| formula | space group | case | method | remark | substitutional energy [eV] |
|---|---|---|---|---|---|
| alpha-mercury sulfide | - | Pb$_{Hg}$ center, 1 out of 12 | r2SCAN meta-GGA | doubtful: it includes the strain energy of another functional's geometry | -0.4 |
| Zn$_7$S$_4$Se$_3$ | #146 | P$_{Se}$ center, 1 out of 6 | N12 | - | 2.2 |
| CrPd6Zn | Pmmm | Ni substituting for Pd (next to 2 Cr, 8 Pd and 2 Zn), 1 in 24 | DFT (PBEsol) | - | 0.3 |
| FeSi-type AlPt | - | Ir$_{Al}$ center, 1 out of 32 | SevenNet-l3i5 (machine-learned potential) | - | 2.6 |